First-principles data

Task: estimate the r2SCAN + Boltzmann transport with electron-phonon scattering result for α-NbPd3 (remark: this method missed its lab check).
Answer: phonon-limited electrical resistivity along a at 295 K 11.1 μΩ cm, electrical resistivity due to phonon scattering at 295 K, current along c 19.9 μΩ cm, phonon-limited electrical resistivity at 295 K from the direction-averaged conductivity 13.1 μΩ cm and phonon-limited electron mean free path at 295 K, calculated as ρλ divided by the phonon-limited resistivity 10.2 nm

Q: What does r2SCAN on HSE06 geometries give for Zn at the Si position (Zn(Si)) in 4H-silicon carbide (4H polytype, charge 0, spin 1, on the hexagonal site of Si, about Cs symmetry, nucleus: Si with 4 C at 1.85 to 1.89 Å, 1.85 Å from the atom with the most spin, mean of 2 alike)?
A: The spin density integrated over the atom's Voronoi cell is 0.004 electrons.

Q: What does r2SCAN+rVV10 give for the reaction Si-H* + Si2Cl6 → Si-Cl* + SiH(SiCl3)Cl2 on H-passivated Si(100)-2×1 with each dimer atom bonded to one H (lateral cell area: 1.18 nm²) (remark: this method missed its lab check on barriers)?
A: The transition-state energy relative to the adsorbed state is 1.50 eV and the ETS relative to the separated reactants is 1.04 eV.

Task: estimate the PBEsol + transition-state theory with r2SCAN vibrations result for AuAl in P21/m (stoichiometric crystal, cell with β = 92°) (remark: the same calculation in r2SCAN missed its lab check on diffusion in compounds; a lower path may exist).
Answer: Arrhenius activation energy of the b-axis net-transport diffusion coefficient (not the tracer one) of Au at 300 °C 1.76 eV, base-10 logarithm of the net-transport diffusion coefficient of gold along [010], as distinct from its tracer value, in cm²/s at 100 °C -25.6, base-10 logarithm of the net-transport diffusion coefficient of gold along [010], as distinct from its tracer value, in cm²/s at 300 °C -17.4 and base-10 logarithm of the net-transport diffusion coefficient of gold along [010], as distinct from its tracer value, in cm²/s at 400 °C -15.1

Q: What does LDA give for a single-layer NbOI2 sheet with the NbOI2-type lattice (-4% equibiaxial strain, relaxation seeded with a polar structure) (remark: the same calculation in r2SCAN+rVV10 missed its lab check; it has no polar well)?
A: The polar displacement of the metals along the metal-oxygen chain axis is 0.000 Å.

Task: estimate the ωB97M-V/SMD//B3LYP-D4 result for the aqueous-phase hydrolysis of the Ga-As linkage by water in the Ga(OH)2(H2O)-AsH2 cluster representing GaAs (hydrolysis in pure water, 2 additional explicit water molecules) (remark: this method missed its lab check; the metal has fewer neighbors than in many solids, so may react far more easily than its film; the metal may hold too few waters; ωB97M-V's barriers on metals are below measured ones).
Answer: ΔG‡(25 °C, largest rise from reactants or any earlier minimum) 80.6 kJ/mol and log10 of the reaction rate per bond in 1/s from the Eyring equation for pure water at 25 °C -1.3

Q: What does LAK ΔSCF on r2SCAN geometries give for an O atom (bonded to 3 Hf at 2.03 to 2.15 Å; 4.4 Å into the monoclinic HfO2(010) from the electrode's outer plane) in a stack of monoclinic HfO2(010) between W(110) electrodes (remark: atoms' shifts narrowly missed their lab check; one small model of the interface; the shift's zero is unsure by a few tenths of an eV)?
A: The oxygen 1s binding energy minus its average over the monoclinic HfO2(010) region 3 to 5.5 Å away from the metal is 0.02 eV.

Task: estimate the B2GP-PLYP-D3(BJ)//ωB97X-D3(BJ) result for the gas-phase dissociative electron attachment e⁻ + GaMe(OEt) → Ga(OEt) + CH3⁻ (remark: not checked against measurements).
Answer: thermodynamic energy threshold E_thr at 0 K 0.91 eV

Q: What does LAK on r2SCAN geometries give for an O atom (bonded to 1 In, 1 Ga and 2 Zn at 1.88 to 2.29 Å) in a-In–Ga–Zn–O with cation ratio In:Ga:Zn = 5:1:6 (sample 3, generated by quenching, no defect introduced) (remark: such values missed their lab check; a learned potential made the glass)?
A: The ¹⁷O NMR quadrupolar coupling parameter C_Q is -1.93 MHz.

Task: estimate the r2SCAN with a full core hole result for an O atom (neighbours Ga at 1.95 Å (which has 5 O), Zn at 2.00 Å (5 O), In at 2.15 Å (5 O), In at 2.37 Å (6 O)) in amorphous InGaZnO4 generated with a cooling rate of 3 K/ps (defect-free, melt-quenched sample 1, broadened by 1 eV, energy scale aligned to the experimental peak of ZnO) (remark: not checked against measurements; a learned potential made the glass).
Answer: oxygen K-edge photoabsorption cross section at peak 1 of 2 1.03 Mb and O K-edge XAS peak cross-section (peak 2 of 2) 0.80 Mb

Q: What does HSE06 on r2SCAN geometries give for an O atom (bonded to 3 In; 3.89 Å from the defect) at interstitial H (charge -1; as a hydroxyl; nearest metals In at 2.5 Å, In at 2.7 Å, In at 2.7 Å, In at 2.7 Å and In at 2.8 Å) in amorphous In-Ga-O with In:Ga = 3:1 (remark: such values missed their lab check; a learned potential made the glass; it may ionize in a larger cell; metals trap two of the electrons, and in HSE06 such forms are almost never as stable as charge +1)?
A: The ¹⁷O NMR quadrupolar coupling parameter C_Q is 3.85 MHz.

Task: estimate the r2SCAN+rVV10 result for the band of the C-C stretch of CH3 bonded to C (mixed with the N-C stretch of CH3 bonded to N; 2 modes per cell) at the reacting site after the step O-H* + Hf(NEtMe)4 → O-Hf(NEtMe)3* + HNEtMe on α-cristobalite SiO2(101) with 4.9 single silanols per nm² (1.6 nm² cell) (remark: such values missed their lab check in r2SCAN+rVV10; the product may have lower forms).
Answer: harmonic frequency ω of the band's lowest-frequency mode 1008 1/cm and harmonic wavenumber of the highest mode in the band 1039 1/cm

Task: estimate the r2SCAN+rVV10 result for the reaction Si-C + HBr → Si-Br + H-C of one molecule with one Si-C bond in amorphous SiBCN with 8% H (modelled as Si28B24N54C8H10) (at one 1.96 Å bond picked as typical, with the attacked Si bonded to 3 N and 1 C, and the leaving C to 1 B and 3 Si at angles of 80°, 108° and 134° to the bond) (remark: the glass is a bond-switching model; this glass's gap and easiest reactions may be those of defects).
Answer: calculated Γ-point band gap of the cell before the molecule is introduced 2.67 eV

Q: What does r2SCAN give for a Ga atom (bonded to 4 O; to 5 O without the defect; 2.92 Å from the defect) at an O vacancy (charge +2; the missing O was bonded to 3 In and 1 Ga; nearest metals In at 2.0 Å, In at 2.4 Å, In at 2.7 Å, Ga at 2.9 Å and In at 3.2 Å) in amorphous In-Ga-Zn oxide (In:Ga:Zn = 4:2:3) (remark: not checked against measurements; a learned potential made the glass; without the cell's charged background, about 0.2 eV higher per unit of positive charge; with the core hole its sign may differ)?
A: The Ga 1s XPS binding energy shift (initial-state approximation) referenced to the mean of all Ga sites in the defect-free film is -0.06 eV and the Ga 1s binding energy shift without final-state effects, relative to the same atom in the absence of the defect is -0.06 eV.

Task: estimate the CCSD(T)//PBE0-D3(BJ) result for the gas-phase reaction GeH3(SH) → GeH2 + H2S (remark: not checked against measurements).
Answer: ΔH_rxn at 298 K 183.8 kJ/mol

Task: estimate the RPBE//rev-vdW-DF2 result for CN(ads) on CoSi(100), mixed Co–Si termination (simulation cell of 1.17 nm² in the surface plane) (remark: not checked against measurements; the surface itself rearranges).
Answer: integral formation energy per adsorbate at 8.5 nm⁻² coverage, vs. CH4(g), NH3(g) and H2(g) 3.20 eV

Q: What does r2SCAN give for V_O in a-In-Ga-Zn-O (In:Ga:Zn = 1:1:2) (simulation cell of 162 atoms, sample ID 3, Fermi level at the conduction band bottom, energies vs. ½O2) (remark: a learned potential made the glass; not checked against measurements)?
A: The formation energy of the energetically most favourable site, charge +2 is 1.87 eV and the formation energy of the energetically most favourable site, charge 0 is 2.61 eV.

Task: estimate the scalar-relativistic r2SCAN result for an isolated pair of neutral Sc and Sn atoms (lowest electronic state found).
Answer: energy of the HOMO with the atoms 1.2 Å apart -3.97 eV, energy of the HOMO with the atoms 1.3 Å apart -3.73 eV, energy of the HOMO with the atoms 1.4 Å apart -3.10 eV, energy of the HOMO with the atoms 1.5 Å apart -3.88 eV, energy of the HOMO with the atoms 1.6 Å apart -3.89 eV and energy of the HOMO with the atoms 1.8 Å apart -3.98 eV

Task: estimate the RPBE on rescaled r2SCAN geometries result for a free-standing wire, 0.79 nm across and running along [0001], of hexagonal palladium silicide in P-62m (12 atoms/cell, cell formula Pd8Si4).
Answer: DOS at EF 0.434 states/(eV atom)

Task: estimate the PBEsol result for wurtzite GaN with 6.25% Zn on the cation sublattice compensated by V_N on 2.08% of N sites (cell and ions relaxed to zero stress, single Ga45Zn3N47 SQS cell) (remark: the same calculation in r2SCAN+rVV10 missed its lab check).
Answer: ε∞ perpendicular to c 6.22 and ε∞,∥ 6.42

Q: What does ωB97M-V//ωB97X-D3(BJ) give for gaseous W(vinyl)F5 (name: pentafluoro(vinyl)tungsten)?
A: The E(cation//rearranged cation) − E(cation//neutral) is -1.72 eV and the anion relaxation energy (E_relaxed − E_neutral geometry) is -0.43 eV.

Q: What does a mean-field microkinetic model on optB88-vdW//rev-vdW-DF2 (worse than guessing on published processes) give for thermal ALD of RhAl on Al/Rh-terminated RhAl(110) from Rh(C2H4)2Cp, then Al(CH3)2Cl, then H2 (doses: 10 Pa for 2 s then 100 Pa for 10 s then 100 Pa for 10 s, with 5 s purges) (remark: this model missed its lab check; the model has no sink for the precursor's carbon, so any that stays limits growth; self-limited growth)?
A: The net Al GPC at 300 °C is 3.0 atoms/nm², the net Rh GPC at 300 °C is 2.9 atoms/nm², the net Al GPC at 400 °C is 3.4 atoms/nm² and the net Rh GPC at 400 °C is 2.9 atoms/nm².

Task: estimate the one-shot HSE06 on r2SCAN+rVV10 orbitals and geometries result for a freestanding HfO2 membrane with (-111) faces and 5 cation layers, derived from the monoclinic P21/c polymorph (εxx = εyy = -1.5%, clean slab) (remark: not checked against measurements).
Answer: surface energy σ (mean of both faces, relative to the equally strained crystal) 1.06 J/m2, E_rel (ref. bulk m-phase, P21/c, at zero strain) 308.3 meV per cation and energy of the equally strained parent crystal relative to the unstrained bulk monoclinic (P21/c) phase 28.1 meV per cation

Task: estimate the rev-vdW-DF2 result for AlH(ads) on Ni(111) (remark: this method missed its lab check).
Answer: formation energy from bulk Al and gaseous H2 -1.05 eV

Task: estimate the B2GP-PLYP-D3(BJ)//ωB97X-D3(BJ) result for the gas-phase ion-pair formation e⁻ + Ge(allyl)Me3 → Ge(allyl)Me2⁺ + CH3⁻ + e⁻ (remark: not checked against measurements).
Answer: thermodynamic energy threshold E_thr at 0 K 9.45 eV

Q: What does DD-PBE0 on r2SCAN+rVV10 geometries give for anatase TiO2 with gallium replacing 3 of the titanium atoms and 1 gallium interstitial in every 12 formula units (space group P1, fully optimized lattice, most stable atomic arrangement found) (remark: not checked against measurements)?
A: The calculated energy gap is 4.00 eV.

Q: What does r2SCAN+rVV10 give for the etch step (*N)3SiF + HF(g) → (*N)2SiF2 + *NH (HF breaking the Si-N back bond) on a-Si3N4 with 4.3 NH2/nm² and 4.3 NH/nm² (central Si with r(Si–F) = 1.61 Å and r(Si–N) = 1.74, 1.74, 1.75 Å before reaction, scissile bond 1.75 Å, A_cell = 1.16 nm²) (remark: not checked against measurements; its edge-sharing tetrahedra may be unusually reactive; one patch of a glass that a learned potential made; one site of one small amorphous model; the surface is metastable, as it has a lower form)?
A: The energy of reaction (infinitely separated reactants to product) is 0.38 eV.

Task: estimate the PBEsol ΔSCF on r2SCAN+rVV10 geometries result for a surface Ga atom (bonded to 3 O, and to C of the adsorbate; 0.1 Å below the adsorbate-free surface's top heavy atom) beside reacted hexafluoroacetylacetone (enol) (split into C5HF6O2 (on Ga and O) and H (on O)) on bare β-Ga2O3(010) (coverage 0.73 per nm²) (remark: its lab check passed, but had no case like this; the surface is metastable, as it has a lower form; other products may be lower).
Answer: ΔBE(Ga 2p3/2) vs. the substrate peak 0.33 eV

Task: estimate the detailed balance with unit sticking on rev-vdW-DF2 result for MoOI2 adspecies on the Si termination of Mo3Si(110) (remark: this method missed its lab check on binding energies).
Answer: base-10 logarithm of the desorption rate constant in s⁻¹ at 200 °C -30.5, base-10 logarithm of the desorption rate constant in s⁻¹ at 300 °C -21.8 and base-10 logarithm of the desorption rate constant in s⁻¹ at 400 °C -15.8

Task: estimate the HSE06 on r2SCAN+rVV10 geometries result for polar orthorhombic (Pca21) Hf0.5Zr0.5O2 with Ti on 6.25% of the cation sites (clamped to the polar phase's (001) plane at +1% biaxial strain, in its own lowest orientation, one quasi-random Hf15Zr15Ti2O64 cell) (remark: not checked against measurements).
Answer: E_HOMO − E_HOMO(polar Pca2_1 film), anion-aligned -0.01 eV and E_CBM − E_CBM(polar Pca21 film), aligned at the anions 0.01 eV

Task: estimate the r2SCAN molecular dynamics result for one impact of a neutral 25 eV He atom on pristine tungsten (100) surface (normal impact, in-plane distance from the aim point 1.08 Å for outermost-layer W and 1.44 Å for W at depth 1.5 Å, sample at 0 K, depths referenced to the topmost host atom, negative outward) (remark: one trajectory, not a mean).
Answer: kinetic energy carried by the projectile 12.4 fs into the trajectory 18.27 eV, kinetic energy carried by the projectile 15.1 fs into the trajectory 8.60 eV, kinetic energy carried by the projectile 19.1 fs into the trajectory 5.88 eV, kinetic energy carried by the projectile 20.6 fs into the trajectory 13.46 eV, kinetic energy carried by the projectile 28.7 fs into the trajectory 11.32 eV and kinetic energy carried by the projectile 33.5 fs into the trajectory 19.63 eV

Task: estimate the HSE06 result for Co at the Al position (Co(Al)) in zinc-blende aluminum phosphide in F-43m (remark: a charge may not be stable; this method missed its lab check).
Answer: highest thermodynamically stable charge state 1 e